When the etch step (*O)3SiF + HCl(g) + H2O(g) → (*O)2SiClF + *OH + H2O(g) (HCl breaking the Si-O back bond, with H2O as the proton's relay) on amorphous SiO₂ with a surface OH concentration of 4.1 × 10¹⁴ cm⁻² (central Si with r(Si–F) = 1.58 Å and r(Si–O) = 1.60, 1.61, 1.63 Å before reaction, scissile bond 1.63 Å, A_cell = 1.45 nm²) is calculated with HSE06-D3(BJ)//r2SCAN+rVV10 (remark: one patch of a glass that a learned potential made; one site of one small amorphous model; the reference surface relaxed to a lower form; the surface is metastable, as it has a lower form), the computed initial thin-slab band gap including surface states is 7.35 eV, the pre-reaction highest occupied energy level of the slab with respect to vacuum is -9.27 eV, the position of the slab's lowest empty level prior to reaction, with the vacuum level set to zero is -1.92 eV, the computed band gap Eg of the thin slab after reaction (surface states included, any gas-phase product removed) is 7.36 eV, the highest occupied energy level of the slab relative to vacuum after the reaction step and removal of any gaseous product is -9.41 eV and the E_LUMO − E_vac of the slab (after the step, any gaseous product desorbed) is -2.05 eV.

When the etch step (*N)SiF3 + HF(g) → *NH + SiF4(g) (HF breaking the last Si-N back bond; once the site has reacted with 2 HF; the site also has a dative bond to *NH2) on a-Si₃N₄ (NH₂ areal density = 4.3 nm⁻², NH areal density = 4.3 nm⁻²) (scission of the 1.73 Å bond at five-coordinate Si, initially bound to F (1.61, 1.61, 1.63 Å) and N (1.73, 2.15 Å), 1.16 nm² cell) is calculated with HSE06-D3(BJ)//r2SCAN+rVV10 (remark: its edge-sharing tetrahedra may be unusually reactive; one patch of a glass that a learned potential made; one site of one small amorphous model; the surface is metastable, as it has a lower form), the computed band gap Eg of the thin slab after reaction (surface states included, any gas-phase product removed) is 4.46 eV, the highest occupied energy level of the slab relative to vacuum after the reaction step and removal of any gaseous product is -5.29 eV and the E_LUMO − E_vac of the slab (after the step, any gaseous product desorbed) is -0.83 eV.

When the etch step (*Si)Si(OH)3 + H2O2(g) → *Si(OH) + Si(OH)4(g) (H2O2 breaking the last Si-Si back bond; once the site has reacted with 2 H2O) on Si(111) surface with each topmost Si atom bonded to one H atom (1.15 nm² surface cell) is calculated with HSE06-D3(BJ)//r2SCAN+rVV10 (remark: its k-points omit Γ, so the gap may be too wide), the computed initial thin-slab band gap including surface states is 1.93 eV, the pre-reaction highest occupied energy level of the slab with respect to vacuum is -5.13 eV and the position of the slab's lowest empty level prior to reaction, with the vacuum level set to zero is -3.20 eV.